Formula  Space group  Case  Theory  Remark  Result
O_3≡Si• defect near the interface of SiO2 on the polar faces of 4H-SiC  -  4.6 Å into the amorphous SiO2 from interface 1, the Si face, (0001), of 4H-SiC against SiO2, total charge 0, reaction: Si• + NH3 → Si-NH2 + H  HSE06 hybrid DFT  one path at one site in one model; the bonds that change differ from those named; not checked against measurements  reverse barrier 0.56 eV
antipolar o-ZrO2 (Pbca) with Ti substituted at 6.25% of the cation sites  -  clamped to the polar phase's (111) plane at -1% biaxial strain, in its own lowest orientation, one quasi-random Zr30Ti2O64 cell  r2SCAN+rVV10  not checked against measurements  total energy relative to the ferroelectric orthorhombic (Pca2_1) film -15.5 meV per formula unit
Sb replacing Si at the coincidence-lattice interface between Si-terminated CoSi2(111) and β-Si3N4(0001)  -  one solute atom per 0.49 nm², matched at 4:1 surface cells, rotated by 0°, Si3N4 strained by -1.2% and -1.2%  r2SCAN meta-GGA  this method missed its lab check; an idealized interface, with no sites tried inside the Si3N4; the fracture surfaces are metastable  Rice-Wang change in work of separation per solute atom, solute on the CoSi2 fracture surface (negative if embrittling) -2.18 eV; segregation-induced change in W_sep per unit area (solute staying on the CoSi2 fracture surface) -0.71 J/m2
Ta  Im-3m  lithium on the tantalum sublattice at the γ_us configuration for (110) slip by 1/2[1-11]  RPBE on r2SCAN geometries  not checked against measurements  ΔE_seg (site adjacent to the fault plane, nearest position, negative = segregation favored) -0.194 eV
gaseous MoO(acac)  -  name: (acetylacetonato)oxomolybdenum  ωB97M-V//ωB97X-D3(BJ)  spin-contaminated  weight of Mo-centered 4d orbitals in the relaxed anion's excess-electron orbital 75 %; weight of Mo-centered 5s orbitals in the relaxed anion's excess-electron orbital 21 %; RMS radius of the excess-electron orbital in the relaxed anion 1.5 angstrom
Si2ON2  Cmc21  substitutional P on the N site (P_N)  r2SCAN with HSE06 band edges  a further charge may be stable  q_max (stable charge states) 1 e; lowest stable charge state q -2 e
amorphous Al2O3 with 7.2 OH groups/nm²  -  C atom (bonded to 3 H and C; 0.6 Å above the adsorbate-free surface's top heavy atom) of intact adsorbed acetylacetone (enol), coverage 0.90 per nm²  HSE06 ΔSCF on r2SCAN+rVV10 geometries  not checked against measurements; one small patch, and a learned potential made the glass; the surface is metastable, as it has a lower form  C 1s core-level shift with respect to C bound to 3 H and one C in gas-phase acetylacetone, 1.49 Å from its non-hydrogen neighbour -0.78 eV
Au  Fm-3m  Ge_Au at the (111) CTB  r2SCAN meta-GGA  this method missed its lab check  Δγ per 1% of sites (dilute random solution estimate) -1.2 mJ/m²
amorphous HfO2 with 6.7 OH groups/nm²  -  O atom (bonded to H and C, and to Hf of the surface) of intact adsorbed iPrOH, coverage 0.84 per nm²  r2SCAN on r2SCAN+rVV10 geometries  one small patch, and a learned potential made the glass  ground-state partial charge on O from Bader analysis -1.21 e; Bader charge of O with the core hole (hole charge included) -0.75 e; adsorbate Bader electron gain in the core-hole state (overstates charge transfer) 0.16
the gas-phase dissociative electron attachment e⁻ + PbMe → Pb + CH3⁻  -  -  B2GP-PLYP-D3(BJ)//ωB97X-D3(BJ)  not checked against measurements; an atom's spin-orbit lowering may be too small  thermochemical threshold E_th(0 K) 1.63 eV
gaseous Ta(NEt2)2⁻  -  triplet, anion of: bis(diethylamido)tantalum  r2SCAN-D4//ωB97X-D3(BJ)  the singlet is spin-contaminated, so the true gap is probably about twice this; a ground state's spin is unsure  singlet–triplet splitting ΔE_ST (singlet minus triplet, no ZPE) -0.03 eV
Li2AuGa  F-43m  -  r2SCAN meta-GGA  not checked against measurements  areal ballistic conductance for transport normal to the (001) plane 0.848 ×10¹⁵ S/m²; areal ballistic conductance for transport normal to the (110) plane 0.824 ×10¹⁵ S/m²; areal ballistic conductance for transport normal to the (111) plane 0.839 ×10¹⁵ S/m²; ⟨G/A⟩ in the ballistic limit, averaged over all plane normals 0.836 ×10¹⁵ S/m²
*CHCHCHCHCHCHO + *O → *CHCHCHCHCHCO + *OH on Rh(111)  -  -  harmonic transition-state theory on optB88-vdW//rev-vdW-DF2  the same calculation in rev-vdW-DF2 missed its lab check on barriers  log10 k_fwd (s⁻¹ per site, unit coverages) at 200 °C -1.2; log10 k_fwd (s⁻¹ per site, unit coverages) at 300 °C 1.3; log10 k_fwd (s⁻¹ per site, unit coverages) at 400 °C 3.1; log₁₀(k_−1/s⁻¹), reverse step, per site with θ = 1 for each reacting adsorbate, T = 300 °C 0.6
(110) generalized stacking fault at u = 0.5b (b = 1/2[1-11]) in a bcc W0.667Ti0.333 random solid solution  -  without segregation  RPBE on r2SCAN geometries  not checked against measurements  GSFE 1130 mJ/m²
α-cristobalite SiO2(101) with 4.9 single silanols per nm²  -  N atom (in C4H12NOSi; bonded to 2 C and Si; accepting an H bond from O) of the adsorbed product of the step O-SiMe2(NMe2)* + N2O → O-SiMe(NMe2)(OMe)* + N2 (earlier: SiMe2(NMe2)2 binds at O-H and loses NMe2 as HNMe2), coverage 0.61 per nm²  PBEsol ΔSCF on r2SCAN+rVV10 geometries  not checked against measurements; the product may have lower forms  N 1s CLS (ref.: N bonded to 2 C and 1 Si in BDMADMS gas) 1.01 eV
amorphous In-Ga oxide (In:Ga = 3:1)  -  Ga atom (bonded to 5 O; 2.66 Å from the defect) at an O vacancy holding two H (charge +2; as one H on metal and a hydroxyl; the missing O was bonded to 1 In and 2 Ga; nearest metals In at 1.8 Å, Ga at 1.8 Å, Ga at 2.7 Å, Ga at 2.9 Å and Ga at 3.5 Å)  r2SCAN meta-GGA  such values missed their lab check; a learned potential made the glass  ⁷¹Ga C_Q 14.1 MHz; asymmetry η_Q of the quadrupole coupling tensor 0.79
gas-phase ion-pair dissociation e⁻ + MoO2F → MoO2⁺ + F⁻ + e⁻  -  -  CCSD(T)//ωB97X-D3(BJ)  not checked against measurements; some of this molecule's thresholds have a large triples correction  thermochemical threshold E_th(0 K) 11.03 eV
AlH3(N(CH3)3) adsorbed on Al-terminated Al3Ta(110)  -  -  detailed balance with unit sticking on optB88-vdW//rev-vdW-DF2  the same calculation in rev-vdW-DF2 missed its lab check on binding energies  log10 of the thermal desorption rate constant k_des in s⁻¹ at 200 °C 2.0; log10 of the thermal desorption rate constant k_des in s⁻¹ at 300 °C 4.7; log10 of the thermal desorption rate constant k_des in s⁻¹ at 400 °C 6.6
single W atom adsorbed on the Ru(0001) surface at a biaxial tensile strain of 1.5%  -  -  DFT (PBEsol)  the same calculation in r2SCAN+rVV10 missed its lab check on metal adatoms  ΔE_ads from the free atom (negative = exothermic) -7.797 eV
InGaZnO4 (amorphous, low density, 4.75 g/cm³)  -  Ga atom (bonded to 4 O at 1.83 to 1.87 Å), defect-free, quenched sample 8  r2SCAN with semicore states  such values missed their lab check; a learned potential made the glass  ⁷¹Ga C_Q 25.7 MHz
IrF5 + HF abstraction channel of the gas-phase H + IrF6 reaction  -  -  ωB97X-D3(BJ)  a ground state's spin is unsure  ΔS_r(T = 298 K, P = 1 bar) 73.4 J/(mol K); zero-point energy difference (products minus reactants) 14.4 kJ mol⁻¹
COH* → CO* + H* on the Ni/Si-terminated NiSi(010) surface (lattice parameters b < a < c)  -  -  rev-vdW-DF2  not checked against measurements  reaction energy relative to isolated adsorbed species, without coadsorbate interactions -0.73 eV
the gas-phase reaction Hf(CH3O)3Cp + cyclo[CH2SiH2CH2SiH2] → Hf(CH2SiH2CH2SiH2OCH3)(CH3O)2Cp  -  second reactant: a molecular model of a carbosilane ring of two Si; surface modeled: a low-k organosilicate  transition-state theory with Eckart tunneling on PW6B95-D3(BJ)//ωB97X-D3(BJ)  not checked against measurements  log₁₀[k_∞(100 °C)/(cm³ molec⁻¹ s⁻¹)] -23.4; log₁₀[k_∞(200 °C)/(cm³ molec⁻¹ s⁻¹)] -22.1; log₁₀[k_∞(300 °C)/(cm³ molec⁻¹ s⁻¹)] -21.2; log₁₀[k_∞(400 °C)/(cm³ molec⁻¹ s⁻¹)] -20.5
pristine Mo(110)  -  Si atom (in C5H13O2Si; bonded to 2 O and C, and to 2 Mo of the surface) of reacted Si(nPr)(OMe)3 (split into C5H13O2Si (on Mo) and CH3O (on Mo)), coverage 0.65 per nm²  r2SCAN on r2SCAN+rVV10 geometries  other products may be lower  ground-state partial charge on Si from Bader analysis 1.86 e; Bader charge of Si with the core hole (hole charge included) 1.42 e; adsorbate Bader electron gain in the core-hole state (overstates charge transfer) 0.92